LDA predicts that orthorhombic CoFe4 [Fmmm, #69] has a density of states N(E) averaged over approximately EF ± 0.2 eV of 0.663 states/eV per atom, an electron spin polarization in an energy window around EF of -25.65 % and a largest local spin magnetic moment μ_spin of 2.614 Bohr magnetons.

LDA predicts that Sc at the In position (ScIn) (site 1 of 2) in rhombohedral In3Te4 [R-3m, #166] (dopant: Sc, 16.7%) has a density of states N(E) averaged over approximately EF ± 0.4 eV of 0.344 states/eV per atom.

MACE-MPA-0 (machine-learned potential) gives the (11-20) surface of Hf2AlC MAX phase [P63/mmc] (8.1 Å film) a surface energy of 2.0 J/m^2.

LDA predicts that YGaAl2 [P4/mmm] has a density of states N(E) averaged over approximately EF ± 0.4 eV of 0.343 states/eV per atom.

r2SCAN predicts that W at the vanadium position (W(V)) in L10 IrV [P4/mmm, #123] (1-in-16 replacement) has a cell length a of 2.739 angstrom, a cell length c of 3.661 angstrom, a ⟨d⟩ from the doped site to its 12 NNs of 2.704 angstrom and a volume change per atom of 0.648 %.

HSE06 gives Cs3KS2 [P-4m2] a calculated largest energy gap near the Fermi level of 2.799 eV and a calculated electronic gap between occupied and empty levels of 2.799 eV.

PBEsol gives Si at the Al position (SiAl) (6-fold site) in trigonal Al3Cu2 [P-3m1, #164] (1-in-18 replacement) an energy of substitution of 0.8 eV.

HSE06 predicts that a (001) slab of tetragonal AlMnSi [P4/nmm, #129] (slab thickness = 11.4 Å) has a calculated band-gap energy of 0.0 eV.